{"compound": "VGeSe₄", "space_group": "P3̄m1, No. 164", "system": "1/1 superlattice", "method": "r²SCAN+rVV10", "spin polarization near the Fermi level [%]": 57.38, "maximum local spin moment [Bohr magnetons]": 1.393}
{"compound": "RuTiSr₂O₆", "space_group": "P4/mmm, No. 123", "method": "DFT (PBE)", "remark": "doubtful: the k-mesh, or the interpolation on it, may be too coarse", "spin polarization near the Fermi level [%]": 1.32, "maximum local spin moment [Bohr magnetons]": 0.103}
{"compound": "C15 Fe₂Hf", "space_group": "Fd3̄m, No. 227", "method": "DFT (PBE)", "spin polarization near the Fermi level [%]": -9.17, "maximum local spin moment [Bohr magnetons]": 1.875}
{"compound": "FeCo", "space_group": "P6̄m2, No. 187", "method": "DFT (PBEsol)", "remark": "doubtful", "spin polarization near the Fermi level [%]": 7.87, "maximum local spin moment [Bohr magnetons]": 0.213, "expt.": "FeCo (Pm-3m): ordered moment = 2.9 μB (for Fe)"}
{"compound": "Ca2ScReO6", "space_group": "Fm-3m", "method": "DFT (r2SCAN)", "remark": "doubtful", "spin polarization near the Fermi level [%]": 86.40, "maximum local spin moment [Bohr magnetons]": 1.560}
{"compound": "Bi2FeRuO6", "space_group": "R3", "system": "1 + 1 superlattice", "method": "DFT (r2SCAN)", "spin polarization near the Fermi level [%]": -7.53, "maximum local spin moment [Bohr magnetons]": 3.925}
{"compound": "NiCuPt₂Co₂", "space_group": "Pmm2, No. 25", "system": "1/1 superlattice", "method": "LDA (VWN)", "spin polarization near the Fermi level [%]": -54.82, "maximum local spin moment [Bohr magnetons]": 1.814}
{"compound": "NiCoPt₂Fe₂Mn₂", "space_group": "Pm, No. 6", "system": "1/1 superlattice", "method": "LDA (VWN)", "spin polarization near the Fermi level [%]": -4.75, "maximum local spin moment [Bohr magnetons]": 2.492}
{"compound": "ReScSr₂O₆", "space_group": "Fm3̄m, No. 225", "method": "DFT (r2SCAN)", "remark": "doubtful", "spin polarization near the Fermi level [%]": 89.12, "maximum local spin moment [Bohr magnetons]": 1.557}
{"compound": "Pt₃Co₃Mo₂", "space_group": "P4̄m2, No. 115", "method": "DFT (PBE)", "spin polarization near the Fermi level [%]": 10.85, "maximum local spin moment [Bohr magnetons]": 0.838}
{"compound": "CuPtCo", "space_group": "Imm2, No. 44", "method": "DFT (PBEsol)", "spin polarization near the Fermi level [%]": -64.06, "maximum local spin moment [Bohr magnetons]": 1.775}